Calculated properties

Compound	Case	Functional	Remark	Optical permittivity perpendicular to c	Optical permittivity along c
wurtzite AlN co-doped with Ca (8.33% of cation sites) and Zr (8.33% of cation sites)	(0001) film at -3% biaxial strain, one quasi-random Al40Ca4Zr4N48 cell	DFT (r2SCAN)	the same calculation in r2SCAN+rVV10 missed its lab check	4.65	4.90
wurtzite AlN alloyed with Sc at 27.1% of the cation sites	(0001) film at 0% biaxial strain, one quasi-random Al35Sc13N48 cell	DFT (r2SCAN)	the same calculation in r2SCAN+rVV10 missed its lab check	4.82	5.03
wurtzite AlN alloyed with Yb at 25% of the cation sites	stress-free, one quasi-random Al36Yb12N48 cell	r2SCAN+rVV10	this method missed its lab check	4.83	4.98
wurtzite ZnO alloyed with Mg at 66.7% of the cation sites	(0001) film at -3% biaxial strain, one quasi-random Mg32Zn16O48 cell	r2SCAN+rVV10	this method missed its lab check	3.17	3.26